{"compound": "TiSn3Se8", "space_group": "P-3m1", "method": "MACE-MPA-0+D3(BJ) (machine-learned potential)", "lowest optical-branch frequency at the BZ center (negative for an imaginary mode) [cm^-1]": 14.07}
{"compound": "rock salt titanium(IV) carbide", "space_group": "Fm-3m, No. 225", "system": "ε_biax = +3% in the (111) plane, all other strains zero", "method": "MEAM (force field)", "lowest optical-branch frequency at the BZ center (negative for an imaginary mode) [cm^-1]": 686.5}
{"compound": "AlBAs2", "space_group": "R3m", "system": "on the lattice of AlBP2", "method": "r²SCAN", "lowest optical-branch frequency at the BZ center (negative for an imaginary mode) [cm^-1]": 75.30}
{"compound": "wurtzite CdS", "space_group": "P63mc", "system": "+2.25% shear strain between [11-20] and [0001]", "method": "LDA", "lowest optical-branch frequency at the BZ center (negative for an imaginary mode) [cm^-1]": 42.03}